Computed values

Crystal; System; Method; Remark; Quantum tunnelling correction factor at 100 °C from the Eckart model for the highest transition state; Quantum tunnelling correction factor at 200 °C from the Eckart model for the highest transition state; Quantum tunnelling correction factor at 300 °C from the Eckart model for the highest transition state; Quantum tunnelling correction factor at 400 °C from the Eckart model for the highest transition state
formation of ZnCl and SiCl4 from ZnCl2 and SiCl3 via gas-phase abstraction; -; ωB97M-V//ωB97X-D3(BJ); -; 1; 1; 1; 1
gas-phase reaction HfCp2Cl2 + SiF(OH)(OSiH3)2 → Hf(OSiF(OSiH3)2)Cp2Cl + HCl; "second reactant: a molecular model of a silanol beside a fluoride; surface modeled: silica"; ωB97M-V//ωB97X-D3(BJ); -; 1; 1; 1; 1
gas-phase abstraction Ru(chd)(CO)3 + NH2 → Ru(cyclo[CH2CHCHCHCHCH])(CO)3 + NH3; chd: 1,3-cyclohexadiene; ωB97M-V//ωB97X-D3(BJ); -; 3.4; 2.2; 1.7; 1.5
gas-phase reaction Ru(cyclo[CHCHCHCHN])(EtCp) + Si(OH)(NH2)3 → Ru(cyclo[CHCHCHCHN])(OSi(NH2)3) + EtCpH; "second reactant: a molecular model of a silanol on nitride; surface modeled: silicon nitride; EtCpH: 1-ethylcyclopentadiene"; ωB97M-V//ωB97X-D3(BJ); another of the model's groups binds in the highest saddle, which may lie too low; 1; 1; 1; 1
the gas-phase reaction SiCl3(CH2CH2CH3) + SiF(OH)(OSiH3)2 → SiCl2(CH2CH2CH3)(OSiF(OSiH3)2) + HCl; "second reactant: a molecular model of a silanol beside a fluoride; surface modeled: silica"; ωB97M-V//ωB97X-D3(BJ); -; 1; 1; 1; 1
gas-phase oxidative addition Rh(C2H4)2(acac) + H2O → RhH(C2H4)2(acac)(OH); acac: acetylacetonate; ωB97M-V//ωB97X-D3(BJ); -; 4.5; 2.4; 1.8; 1.5
oxidative addition of NH3 to Ir(acac)(CO) to form IrH(acac)(NH2)(CO) in the gas phase; acac: acetylacetonate; ωB97M-V//ωB97X-D3(BJ); -; 1; 1; 1; 1
formation of AlF2 and SiCl3F from AlF3 and SiCl3 via gas-phase abstraction; -; ωB97M-V//ωB97X-D3(BJ); -; 1; 1; 1; 1
gas-phase proton-transfer reaction WCl5 + CH3OH → W(CH3O)Cl4 + HCl; -; ωB97M-V//ωB97X-D3(BJ); -; 1; 1; 1; 1
the gas-phase silylation Si(CH3)3(N(CH3)2) + SiH4 → CH3Si(CH3)2SiH3 + HN(CH3)2; -; ωB97M-V//ωB97X-D3(BJ); -; 1; 1; 1; 1
silyl-transfer reaction MoBr4 + SiH4 → Mo(SiH3)Br3 + HBr in the gas phase; -; ωB97M-V//ωB97X-D3(BJ); -; 1.2; 1.1; 1.1; 1.1
silyl-transfer reaction Rh(CH2CHCH2)(CO)2 + Si2H6 → Rh(SiH3)(CO)2 + SiH3CH2CHCH2 in the gas phase; -; ωB97M-V//ωB97X-D3(BJ); -; 1; 1; 1; 1
gas-phase ligand exchange MoH2Cp2 + AlCl3 → MoHCp2Cl + AlHCl2; -; ωB97M-V//ωB97X-D3(BJ); -; 1; 1; 1; 1
gas-phase proton-transfer reaction Zn(C2H5)2 + CH3OH → Zn(C2H5)(CH3O) + C2H6; -; ωB97M-V//ωB97X-D3(BJ); -; 4.1; 2.3; 1.7; 1.5
gas-phase reaction HfI4 + Si(OOH)(OSiH3)3 → Hf(OOSi(OSiH3)3)I3 + HI; "second reactant: a molecular model of a hydroperoxide; surface modeled: silica"; ωB97M-V//ωB97X-D3(BJ); another of the model's groups binds in the highest saddle, which may lie too low; 1; 1; 1; 1
homogeneous gas reaction MoOCl3 + HCl → Mo(OH)Cl4 (addition route); -; ωB97M-V//ωB97X-D3(BJ); -; 3.2; 2; 1.6; 1.4
the gas-phase ligand exchange SiH2I2 + SiH2Cl2 → SiHClI2 + SiH3Cl; -; ωB97M-V//ωB97X-D3(BJ); -; 1; 1; 1; 1
the gas-phase reaction Al(CH3)3 + cyclo[OSiH2OSiH2OSiH2] → Al(OSiH2OSiH2OSiH2CH3)(CH3)2; "second reactant: a molecular model of a siloxane ring of three Si; surface modeled: silica"; ωB97M-V//ωB97X-D3(BJ); -; 1; 1; 1; 1
the gas-phase abstraction TiCl4 + H → TiCl3 + HCl; -; ωB97M-V//ωB97X-D3(BJ); -; 6.1; 2.9; 2; 1.7
gas-phase reaction HfCp2Cl2 + SiH3NHSiH3 → Hf(N(SiH3)2)CpCl2 + CpH; "second reactant: a molecular model of an imide bridge; surface modeled: silicon nitride"; ωB97M-V//ωB97X-D3(BJ); -; 3; 1.9; 1.5; 1.4
gas-phase reaction Si(OCH3)3(CH2CH2CH3) + HOSiH2OSiH2OH → Si(OCH3)2(CH2CH2CH3)(OSiH2OSiH2OH) + CH3OH; "path: proton relay through the neighboring OH; second reactant: a molecular model of a pair of neighbouring silanols; surface modeled: silica"; ωB97M-V//ωB97X-D3(BJ); -; 2.1; 1.5; 1.3; 1.2
silyl-transfer reaction NbF5 + SiH4 → Nb(SiH3)F4 + HF in the gas phase; -; ωB97M-V//ωB97X-D3(BJ); -; 1.2; 1.1; 1.1; 1.1
the gas-phase reaction MoCl5 + C6H5OH → Mo(OC6H5)Cl4 + HCl; "second reactant: a molecular model of a phenolic hydroxyl; surface modeled: an oxidised carbon mask, or a resist"; ωB97M-V//ωB97X-D3(BJ); -; 1.5; 1.3; 1.2; 1.2
gas-phase reaction Hf(CH3)2Cp2 + cyclo[CH2SiH2CH2SiH2] → Hf(CH2SiH2CH2SiH2(cyclo[CHCHCHCHCH]))(CH3)2Cp; "second reactant: a molecular model of a carbosilane ring of two Si; surface modeled: a low-k organosilicate"; ωB97M-V//ωB97X-D3(BJ); another of the model's groups binds in the highest saddle, which may lie too low; 1; 1; 1; 1
silyl-transfer reaction AlCl3 + SiHCl3 → Al(SiCl3)Cl2 + HCl in the gas phase; -; ωB97M-V//ωB97X-D3(BJ); -; 1.5; 1.3; 1.2; 1.1
abstraction reaction GeCl4 + H → GeCl3 + HCl in the gas phase; -; ωB97M-V//ωB97X-D3(BJ); -; 2.2; 1.6; 1.4; 1.3
MoO2Br2 + Al(CH3)3 → MoO2(CH3)Br + Al(CH3)2Br (gas-phase ligand exchange); -; ωB97M-V//ωB97X-D3(BJ); -; 1; 1; 1; 1
gas-phase protolysis InCp + HCOOH → In(HCOO) + CpH; -; ωB97M-V//ωB97X-D3(BJ); -; 4.6; 2.5; 1.8; 1.6
gas-phase reaction Ru(C2H5)Cp(CO)2 + Si(NH2)4 → Ru(NHSi(NH2)3)Cp(CO)2 + C2H6; "second reactant: a molecular model of an amino group; surface modeled: silicon nitride"; ωB97M-V//ωB97X-D3(BJ); another of the model's groups binds in the highest saddle, which may lie too low; 7.5; 2.9; 2; 1.6
gas-phase protolysis Pt(acac)2 + HI → Pt(acac)I + Hacac; Hacac: acetylacetone (enol), acac: acetylacetonate; ωB97M-V//ωB97X-D3(BJ); -; 1; 1; 1; 1
gas-phase oxidative addition Ir(C2H4)Cp + CH3CH2I → Ir(C2H4)(C2H5)CpI; -; ωB97M-V//ωB97X-D3(BJ); -; 1.1; 1.1; 1.1; 1
gas-phase protolysis WH2Cp2 + N2H4 → WH2(NH2NH)Cp + CpH; -; ωB97M-V//ωB97X-D3(BJ); -; 3; 2; 1.6; 1.4